Calculated properties

RhPdBaGe₂ (No. 22) by SCAN => density of states within about 0.4 eV of the Fermi level 0.517 states/eV per atom
Fe3Co2Ni7 (C2) by PBEsol+SOC => density of states within about 0.4 eV of the Fermi level 0.873 states/eV per atom, largest spin moment on one atom 2.741 μB, largest orbital moment on one atom, in size 0.060 μB
Ti₃V₂Si₄ (No. 14), (001) biaxial strain, ε = +1.5% by r²SCAN => density of states within about 0.4 eV of the Fermi level 0.507 states/eV per atom, energy relative to the unstrained cell 7.061 meV/atom, mean in-plane stress, positive in tension 5.193 GPa
NbMo2Pt2Al6 (Cm) by r2SCAN+SOC => density of states within about 0.4 eV of the Fermi level 0.606 states/eV per atom
tetragonal Mo₅Si₃, at 4 GPa by MS-B86bl => density of states within about 0.4 eV of the Fermi level 0.620 states/eV per atom
NiSi₂P₃ (No. 9) by r2SCAN+rVV10 => density of states within about 0.4 eV of the Fermi level 0.352 states/eV per atom
MoGeO₄ (No. 109) by PBEsol => density of states within about 0.4 eV of the Fermi level 0.330 states/eV per atom, spin polarisation near the Fermi level 7.82 %, largest spin moment on one atom 1.335 μB
AlIrCoTi (No. 93), using the TiCoNiAl cell parameters by HSE06 => density of states within about 0.4 eV of the Fermi level 0.197 states/eV per atom, spin polarisation near the Fermi level 89.13 %, largest spin moment on one atom 1.498 μB
Ga₂AlTi₆N₃ (No. 12), using the Zr₆AlGa₂N₃ cell parameters by r2SCAN+SOC => density of states within about 0.4 eV of the Fermi level 0.620 states/eV per atom
Hf5Ga6 (Cmmm) by PBEsol => density of states within about 0.4 eV of the Fermi level 0.505 states/eV per atom
Mn3Co2PtRu2 (Fmm2) by PBEsol (remark: not the ground state) => density of states within about 0.4 eV of the Fermi level 1.211 states/eV per atom, largest spin moment on one atom 2.244 μB
Al₅Ru₃Co₃Ge (No. 35) by PBEsol => density of states within about 0.4 eV of the Fermi level 0.531 states/eV per atom